| crystal | system | theory | remark | Zr 3d5/2 BE shift from the substrate signal [eV] | initial-state Zr 3d5/2 chemical shift referenced to the substrate signal [eV] | final-state component of the Zr 3d5/2 CLS (referenced to the substrate line) [eV] |
|---|---|---|---|---|---|---|
| hydroxylated monoclinic ZrO2(-111), with 4.5 bridging OH per nm² | surface Zr atom (bonded to 6 O, and to O of the adsorbate; 1.7 Å below the adsorbate-free surface's top heavy atom) beside intact adsorbed BuOH, coverage 0.75 per nm² | r2SCAN ΔSCF on r2SCAN+rVV10 geometries | its lab check passed, but had no case like this; a bond of the surface opens; less sure for a transition metal in a compound | 0.04 | -0.03 | 0.07 |